gaseous Mo(C4H6)(CO)4, name: (butadiene)tetracarbonylmolybdenum | binary-encounter-Bethe (BEB) theory on G0W0 levels//ωB97X-D3(BJ) (remark: not checked against measurements) | total electron-impact ionization cross section Q_ion(8 eV): 0.103 Å² | total electron-impact ionization cross section Q_ion(10 eV): 1.18 Å² | total electron-impact ionization cross section Q_ion(12 eV): 2.50 Å² | total electron-impact ionization cross section Q_ion(15 eV): 4.74 Å² | total electron-impact ionization cross section Q_ion(20 eV): 10.4 Å² | total electron-impact ionization cross section Q_ion(30 eV): 19.1 Å²
non-crystalline Ga₂O₃, Ga atom (neighbours O at 1.95, 2.00, 2.09, 2.32 and 2.34 Å; H at 1.55 Å; nearest metal Ga at 3.07 Å; 1.55 Å from the defect) at interstitial H (charge -1; as H on metal; nearest metals Ga at 1.6 Å, Ga at 2.8 Å, Ga at 2.9 Å, Ga at 3.0 Å and Ga at 3.2 Å) | LAK ΔSCF on r2SCAN geometries (remark: not checked against measurements; a learned potential made the glass; usually not the lowest form at this charge; without the cell's charged background, about 0.2 eV higher per unit of positive charge) | Ga 2p core-level shift (CLS) from the mean Ga binding energy in the pristine film: -0.05 eV
monoclinic HfO2 (P21/c), C on O's site next to Sn on Hf's site, charge +1, spin 1/2, on the O site with 3 Hf at a mean 2.08 Å, about C1 symmetry, nucleus: Hf with 7 O at 2.04 to 2.25 Å, 3.07 Å from the atom with the most spin | PBEsol on HSE06 geometries (remark: this charge is never the stable one) | Voronoi atomic spin population ρ: 0.009 electrons
pristine tungsten (100) surface, one impact of a neutral 8 eV He atom, 0° incidence along the surface normal, b = 1.29 Å and b = 1.64 Å for two top-layer W atoms, T_s = 0 K | r2SCAN molecular dynamics (remark: one trajectory, not a mean) | kinetic energy retained by the reflected helium: 7.24 eV | energy ratio E_1/E_0 of the scattered He projectile: 90.6 % | off-normal exit angle of the reflected He projectile: 12 deg | angle between the incident and final velocities of the scattered He: 168 deg
Cu2O (Pn-3m), Mg on Cu's site, net spin 0 μB at charge +1 and 1 μB at charge 0 | r2SCAN (remark: it has rearranged away from the named sites; depends on the cell's size; such values missed their lab check) | structural relaxation energy of the q = +1 state from the atomic positions of the q = 0 state: 0.06 eV | Huang-Rhys parameter for charge state +1, from the relaxed geometry of charge state 0: 2.6 | 1D effective phonon energy ħΩ, charge +1, +1/0 CCD: 12 meV | structural relaxation energy of the q = 0 state from the atomic positions of the q = +1 state: 0.05 eV | Huang-Rhys parameter for charge state 0, from the relaxed geometry of charge state +1: 2.3 | 1D effective phonon energy ħΩ, charge 0, +1/0 CCD: 11 meV
the reaction N2O* → NO* + N* on Mo(110) precovered with 1.8 CH2CHCHCH2 per nm², 1.12 nm² cell | optB88-vdW//rev-vdW-DF2 (remark: not checked against measurements; the layer rearranges into a higher form than its reference, and a lower one may exist; an adsorbed state may be short-lived; it may split as it lands; the layer rearranges into a lower form than its reference; the layer has a lower arrangement that the search missed) | reaction energy with each species adsorbed separately: -2.25 eV
GaN, calcium–scandium defect pair (Ca_Ga–Sc_Ga), charge +1, spin 1, about Cs symmetry, nucleus: Ga with 4 N at 1.92 to 1.96 Å, 1.96 Å from the atom with the most spin, mean of 2 alike | HSE06 | ⁶⁹Ga quadrupole coupling constant: 21.8 MHz | EFG asymmetry parameter η: 0.42 | Voronoi atomic spin population ρ: -0.008 electrons | s contribution to the site's PAW-sphere spin magnetisation: -0.006 electrons | atomic p spin population ρ_p (PAW sphere): -0.011 electrons | d-projected spin magnetization within the atom's PAW sphere: 0.008 electrons
V-doped SiGe (F-43m, 7.3×10²⁰ cm⁻³, 3.12% of Si sites substituted), long-range-ordered alloy, regularly spaced neutral dopants, constrained to the pristine r2SCAN cell, no SO coupling | HSE06 on r2SCAN geometries (remark: this method missed its lab check) | calculated doping-induced band gap change between the host-like band edges: 0.067 eV
amorphous oxide with a metal composition of In:Ga:Zn = 1:4:1, O atom (bonded to 3 Ga at 1.89 Å), defect-free, melt-quenched sample 6 | HSE06 on r2SCAN geometries (remark: such values missed their lab check; a learned potential made the glass) | ¹⁷O C_Q: 6.45 MHz
F/Ge(100)-(2×1) with F-Ge-Ge-F dimers, etch step (*Ge)GeF3 + F2(g) → *GeF + GeF4(g) (F2 breaking the last Ge-Ge back bond; once the site has reacted with 2 F2), computational cell spanning 1.28 nm² in the surface plane | r2SCAN+rVV10 (remark: may include the relief of strain in an etched pit) | ZPE(separated products) − ZPE(separated reactants): 0.04 eV
substrate-free film of 7 cation layers cut parallel to (0001) from a wurtzite-type AlN crystal (P63mc), p(2×2), +P face capped with 3 OH⁻ and −P face with 3 H⁺, 1 Y on Al sites per 33 Å², dopants in the top cation layer of the −P face | r2SCAN+rVV10 (remark: not checked against measurements; includes a lasting rearrangement of the host) | solution energy (taking up rock-salt YN and giving off wurtzite AlN): 2.593 eV per Y
Ti2CN (I41/amd), V migration by the interstitial mechanism, an ordered alloy | r2SCAN | net Bader charge of the V atom in the transition state: 1.08 e | m_V at the TS: 0 Bohr magnetons | defect relaxation volume in the saddle-point configuration: 20.5 Å^3 | minimum V-N distance at the transition state: 1.79 Å | minimum V-C distance at the transition state: 1.89 Å | minimum V-Ti distance at the transition state: 2.09 Å
Ni grain-boundary diffusion in fcc Rh along the Σ5 (310)[001] symmetric tilt boundary | r2SCAN (remark: this method missed its lab check) | energy of Ni in the substitutional position above its ground-state configuration there: 0.00 eV | ΔE of the Ni interstitial or interstitialcy vs. the most stable Ni configuration there: 0.37 eV
N₂_i molecule in a-In-Ga-Zn-O at an In:Ga:Zn atomic ratio of 1:1:4 | DD-PBE0 (remark: a learned potential made the glass; not checked against measurements; a lower hop is often missed; one hop doesn't show how mobile it is) | standard deviation of the lowest single-hop N₂ migration barrier over void-adjacent sites in charge state 0: 0.63 eV
gas-phase dissociative ionization e⁻ + LaCl3(PMe3) → LaCl3⁺ + PMe3 + 2 e⁻ | r2SCAN-D4//ωB97X-D3(BJ) (remark: not checked against measurements) | minimum energy thermochemically required for the reaction at 0 K: 11.13 eV
monoclinic ZrO₂ (No. 14), lanthanum–titanium defect pair (La_Zr–Ti_Zr), charge -1, atom: Ti with 6 O at 1.81 to 2.16 Å, part of the defect | PBEsol ΔSCF on r2SCAN geometries (remark: such values missed their lab check, which had only other elements) | ΔE_B(Ti 2p) relative to Ti_Zr (q = 0): -0.29 eV